Calculated properties

HSE06 on r2SCAN geometries predicts that an O atom (bonded to 3 In; 3.95 Å from the defect) at an O vacancy holding two H (charge +2; as one H on metal and a hydroxyl; the missing O was bonded to 1 Ga and 2 Zn; nearest metals Ga at 1.8 Å, Zn at 2.5 Å, Zn at 2.8 Å, In at 3.1 Å and Ga at 3.7 Å) in low-density a-InGaZnO4 (ρ = 4.75 g/cm³) (remark: such values missed their lab check; a learned potential made the glass) has a ¹⁷O C_Q of 5.12 MHz.